Calculated properties

## interstitial H near the pseudomorphic Al$_{0.5}$Ga$_{0.5}$N/GaN(0001) interface, 6.3 Å inside the Al$_{0.5}$Ga$_{0.5}$N layer from interface 1, the (0001) Ga-polar face of GaN meeting Al$_{0.5}$Ga$_{0.5}$N, binds 1 Ga + 1 N when charged +1 and 2 Al + 1 Ga when charged -1
r²SCAN results
remark: one site in one model; its depth differs with its charge; the same calculation in HSE06 missed its lab check
transition level above valence band of GaN (+1/-1): 2.21 eV

## reaction Ir(MeCp)(cod)* → Ir(cyclo[CCH2CH2CHCHCH2CH2CH])(MeCp)* + H* on Ir(111) precovered with 3.7 NH per nm², 1.61 nm² cell, cod: 1,5-cyclooctadiene
r2SCAN+rVV10//rev-vdW-DF2 results
remark: the same calculation in rev-vdW-DF2 missed its lab check on clean surfaces' barriers; the layer has a lower arrangement that the search missed; the search may have missed a lower arrangement of the layer; any barrier to entering the layer is left out
energy of the transition state relative to the gas-phase reactant: -0.38 eV

## magnesium oxide (MgO), P$_{i}$, charge state -1
HSE06 (partly with r2SCAN force constants) + T-matrix results
remark: not checked against measurements; the defect's scattering is probably a little low; a charged defect's resonance can depend on the cell's size
lowest resonant phonon-scattering frequency (sharp or broad, from the scattering phase shifts): 3.6 THz

## homogeneous gas-phase protolytic reaction between MoOCl$_{4}$ and CH$_{3}$CH$_{2}$OH producing MoO(CH$_{3}$CH$_{2}$O)Cl$_{3}$ and HCl
PW6B95-D3(BJ)//ωB97X-D3(BJ) results
remark: the same calculation in ωB97M-V missed its lab check on activation energies
activation enthalpy at 298 K (from separated reactants, singlet path): 0.4 kJ/mol

## HZO (HfZrO$_{4}$) (Pc), Y$_{Zr}$-V$_{O}$ associate, O site, 1 Hf + 2 Zr neighbours at a mean 2.11 Å, net moment 1 μB at charge -2 and 0 μB at charge -3
r²SCAN results
remark: one charge is never the lowest (negative U); the pair isn't bound at some charges
mass-weighted displacement ΔQ between the charge states (-2/-3): 3.92 amu^½ Å
largest displacement of an atom between the charge states (-2/-3): 0.35 Å

## cubic diamond (carbon), N$_{C}$-N$_{C}$ associate, charge +1, spin 1/2, about D3d symmetry, nucleus: N with 3 C at 1.48 Å, part of the defect and with the most spin, mean of 2 alike
HSE results
principal ¹⁴N hyperfine value (smallest in size): 72.1 MHz
principal ¹⁴N hyperfine value (middle in size): 72.1 MHz
principal ¹⁴N hyperfine value (largest in size): 150 MHz
core-polarization part of the isotropic ¹⁴N hyperfine coupling: -26.0 MHz

## gallium zinc oxide (amorphous, 2 Ga per 1 Zn), O atom (bonded to 2 Ga and 1 Zn; 2.91 Å from the defect) at an O vacancy holding one H (charge -1; as H on metal; the missing O was bonded to 2 Ga and 1 Zn; nearest metals Ga at 1.8 Å, Ga at 1.9 Å, Ga at 3.1 Å, Ga at 3.1 Å and Zn at 3.3 Å)
LAK on r2SCAN geometries results
remark: such values missed their lab check; a learned potential made the glass; metals trap two of the electrons
quadrupole coupling C_Q of ¹⁷O: 2.70 MHz

## gaseous CaI2, name: calcium diiodide
binary-encounter-Bethe (BEB) theory on Hartree-Fock orbitals with an ωB97M-V threshold results
remark: this method missed its lab check
peak total electron-impact ionization cross section: 15.1 Å²

## short-circuited Mo(110)/ZrO$_{2}$(001)/Mo(110) capacitor with a polar Pca2_1 film, 8 cation planes thick, bcc Mo strained to fit the film, abrupt single-domain model, polarization counted from cubic fluorite, with 1 O removed for each outermost cation at its top interface, polarized away from the top interface
TASK on r2SCAN+rVV10 geometries results
remark: the same calculation in HSE06 missed its lab check
electron barrier (interface that the polarization points away from): 1.46 eV
electron barrier (interface that the polarization points toward): 1.69 eV
hole barrier (interface that the polarization points away from): 3.66 eV
hole barrier (interface that the polarization points toward): 3.43 eV

## gas-phase silylation TaH3Cp2 + SiH4 → TaH2(SiH3)Cp2 + H2
ωB97M-V on a saddle from the learned potential OrbMol-v2 results
remark: not checked against measurements; DFT didn't confirm this saddle
transition-state electronic energy relative to the separated reactants (singlet path): 144.0 kJ/mol

## oxygen vacancy near the interface between amorphous Al$_{2}$O$_{3}$ and SnO(001), d = 4.9 Å from interface 2 into a-Al$_{2}$O$_{3}$, local coordination 3 × Al
HSE06+D3(BJ) results
remark: one site in one model; one charge is only metastable; a lower structure may be missing; this method missed its lab check
transition level above valence band of SnO (+2/+1): 0.81 eV
transition level below conduction band of SnO (+2/+1): -0.56 eV
transition level above valence band of amorphous Al2O3 (+2/+1): 4.17 eV
transition level below conduction band of amorphous Al2O3 (+2/+1): 1.27 eV

## amorphous In-Zn oxide (In:Zn = 1:1), In atom (bonded to 5 O; to 6 O without the defect; 3.78 Å from the defect) at an O vacancy holding one H (charge +1; as H on metal; the missing O was bonded to 1 In and 2 Zn; nearest metals Zn at 1.8 Å, Zn at 1.9 Å, In at 2.4 Å, In at 3.4 Å and Zn at 3.5 Å)
r²SCAN results
remark: not checked against measurements; a learned potential made the glass; without the cell's charged background, about 0.2 eV higher per unit of positive charge; with the core hole its sign may differ
initial-state In 1s binding-energy shift (relative to its element's mean in the defect-free film): 0.05 eV
initial-state In 1s binding-energy shift (relative to the same atom without the defect): -0.15 eV

## S at the coincidence interface of Ru(0001) with N-terminated wurtzite AlN(000-1), one solute atom per 0.76 nm², matched at 4:3 surface cells, rotated by 30°, AlN strained by 0.5% and 0.5%
GGA-PBEsol results
remark: not checked against measurements; an idealized interface, with no sites tried inside the AlN
segregation energy from a substitutional site in bulk Ru (negative if bound) (most stable site): -2.25 eV

## fluorinated monoclinic ZrO2(001), with 7.5 bridging F per nm², etch step *ZrF2 + *O + HF(g) + H2O(g) → *ZrF2-F + *O-H + H2O(g) (HF splitting its H-F bond over ZrF2 and O, with H2O as the proton's relay), simulation cell of 1.07 nm²
RPBE//r2SCAN+rVV10 results
remark: not checked against measurements
co-adsorption energy of both molecules before reaction (negative if bound): -1.00 eV
reaction energy (from the separated reactants to the separated products): -0.87 eV
reaction energy (from the separated reactants to the adsorbed products, before desorption): -1.21 eV
desorption energy of the gaseous product: 0.34 eV

## CH$_{2}$C(CH$_{2}$)NH* → CH$_{2}$C(CH$_{2}$)N* + H* step on the (001) face of Al/Cu-terminated η2-CuAl, indexed with b < c < a
rev-vdW-DF2 results
N-H distance in the transition state (breaking bond): 1.86 Å
magnitude of the transition state's imaginary frequency (rigid slab): 814 cm-1
net Bader charge on the adsorbate in the transition state: -2.10 e
zero-point correction to the forward barrier: -0.22 eV

## an O vacancy with added 2 H near the interface of amorphous HfO2 on amorphous SiO2, 5.5 Å into the amorphous HfO2 from interface 1
r²SCAN results
remark: one site in one model; a lower structure may be missing; the passivant doesn't stay bonded at the defect; not checked against measurements
binding energy (positive if bound) relative to 2 separate atoms of interstitial H 3.8 Å into the amorphous HfO2 (Fermi level at the VBM of amorphous HfO2): -0.17 eV

## clean Ru(0001), band of the bend of CH bonded to two C and Ru (mixed with the bend of CH bonded to two C and two Ru; the 2nd highest in wavenumber of 6 such; one mode per cell) at the reacting site before the step C5H5* → C5H4* + H* (earlier: Cp is adsorbed alone), in-plane cell area of 1.0 nm²
r2SCAN+rVV10 results
share of the named motion in the band: 75 %

## Pt(CH$_{3}$)$_{2}$(CO)$_{2}$ adsorbate on the Si-terminated (011) surface of PtSi (axis setting b < a < c) precovered with 5.7 I atoms per nm², in-plane cell area 1.58 nm²
rev-vdW-DF2 results
remark: a rough estimate, and no saddle
energy to press the molecule through the layer, relative to the gas: 0.92 eV

## AlH(CH$_{3}$)$_{2}$ on dmap-precovered Al/Ni-terminated NiAl(110) (2.4 dmap/nm²), 1.64 nm² cell, dmap: 1-dimethylamino-2-propoxide
RPBE//rev-vdW-DF2 results
remark: the same calculation in rev-vdW-DF2 missed its lab check on clean surfaces; the layer rearranges into a higher form than its reference, and a lower one may exist; an adsorbed state may be short-lived; the layer has a lower arrangement that the search missed
adsorption energy (negative if bound): -0.48 eV

## monoclinic HfO$_{2}$(010) sandwiched between TiN(001) electrodes with an excess of 7.5 O atoms/nm², added O atom (bonded to 4 Ti at 2.01 to 2.31 Å; 0.3 Å into the electrode from the electrode's outer plane) at O on N's site (0.3 Å into the electrode from the electrode's outer plane) in a stack
LAK ΔSCF on r2SCAN geometries results
remark: atoms' shifts narrowly missed their lab check; one small model of the interface
core-level O 1s binding energy (from the Fermi level, calibrated to one measured line): 530.20 eV

## 4H-SiC (P63mc), Al on C's site, on the quasi-cubic site of C, net spin 1 μB at charge +2 and 2 μB at charge +1, in a metastable form at charge +1
HISS + one-dimensional multiphonon theory with HSE06 coupling results
remark: the same atoms are lower as another defect; the spin is unsure; other routes probably dominate; such values missed their lab check badly, and real capture can be far faster
direct multiphonon capture cross-section at 300 K (electron capture at charge +2): 4e-20 cm²

## cubic yttrium oxide (Ia-3), Zr$_{Y}$-H$_{i}$ associate, charge -1, spin 1/2, on the Y site with 6 O at a mean 2.28 Å, about C1 symmetry, nucleus: Zr with 6 O at 2.15 to 2.26 Å, part of the defect and with the most spin
DD-PBE0 on HSE06 geometries results
remark: not checked against measurements
quadrupole coupling eQVzz/h of ⁹¹Zr: -33.4 MHz

## tetragonal Ta$_{4}$N$_{5}$ (I4/m), F$_{i}$, lowest-energy site, F coordinated by 6 N and 3 Ta
r²SCAN results
Bader charge of F: -0.74 e
Bader volume of F: 8.9 Å³

## polar orthorhombic hafnium oxide (Pca2$_{1}$), N$_{O}$-H$_{i}$ associate, charge +1, spin 1/2, on the O site with 3 Hf at a mean 2.10 Å, about C1 symmetry, nucleus: Hf with 6 O at 2.03 to 2.25 Å and 1 N at 2.22 Å, 2.22 Å from the atom with the most spin
DD-PBE0 on HSE06 geometries results
remark: this charge is never the stable one; the electron may be partly the host's own
net spin on the atom (in its Voronoi cell): -0.005 electrons